- (H3O)NO3 (R3): HSE06 theoretical band-gap energy 5.75 eV
- Cu2NiTiO4 (C2/m): derived from displacements and Berry phases for the dielectric response (r2SCAN+U) wavenumber of the lowest infrared-active vibration 96 1/cm